Computed values

## rutile tin(IV) oxide, mercury substituting for tin (Hg_Sn), charge +1, spin 1/2, about C2h symmetry, nucleus: Sn with 6 O at 2.03 to 2.07 Å, 2.04 Å from the atom with the most spin, mean of 2 alike
hybrid DFT (HSE06) results
remark: the isotropic part lacks core polarization
smallest-magnitude principal value of the ¹¹⁹Sn hyperfine tensor: 142 MHz
A(¹¹⁹Sn) principal value (middle in magnitude): 149 MHz
tin-119 hyperfine tensor eigenvalue with the largest absolute value: 150 MHz